At the r²SCAN level, wurtzite AlN co-doped with Mg (8.33% of cation sites) and Hf (8.33% of cation sites) ((0001)-oriented film at +2% biaxial strain, single Al40Mg4Hf4N48 special quasirandom structure) (remark: not checked against measurements) shows a c-axis longitudinal speed of sound under open-circuit conditions of 8.75 km/s. At the LDA level, wurtzite Al0.67Sc0.33N with Ga on 8.33% of the cation sites ((0001) film at +2% biaxial strain, one quasi-random Al28Sc16Ga4N48 cell) (remark: not checked against measurements) shows a c-axis longitudinal speed of sound under open-circuit conditions of 8.03 km/s. According to LDA, wurtzite AlN doped with Sc (33.3% of all cation sites), with the dopants restricted to alternating c-planes (fully relaxed Al32Sc16N48 supercell) has a c-axis longitudinal speed of sound under open-circuit conditions of 8.76 km/s. According to r²SCAN, wurtzite Al0.67Sc0.33N with B on 16.7% of the cation sites ((0001) film at +3% biaxial strain, one quasi-random Al24Sc16B8N48 cell) (remark: not checked against measurements) has a c-axis longitudinal speed of sound under open-circuit conditions of 8.08 km/s.